Computed values

- Si DB (back bonds: 2 Ge, 1 O) near the HfO2/SiO2/Si0.75Ge0.25(001) interface (Si0.75Ge0.25 pseudomorphic to Si), 0.4 Å into the Si0.75Ge0.25 from interface 4, the lower (001) face of Si0.75Ge0.25 against SiO2, total charge 0, reaction: among the atoms of Si-Cl + H2O, a step that breaks Si-Cl and forms Si-O, Hf-Cl and Cl-H: HSE06 (remark: one path at one site in one model; a more direct path may be much lower; not checked against measurements) reverse activation energy 1.42 eV
- gas-phase reaction MoO2Cl2(NH3) → MoO2Cl2 + NH3: a collision-limit estimate on CCSD(T)//PBE0-D3(BJ) (remark: not checked against measurements) log₁₀ of the upper-bound high-pressure-limit rate coefficient in s⁻¹ at 200 °C 9.9, log₁₀ of the upper-bound high-pressure-limit rate coefficient in s⁻¹ at 300 °C 11.2, log₁₀ of the upper-bound high-pressure-limit rate coefficient in s⁻¹ at 400 °C 12.1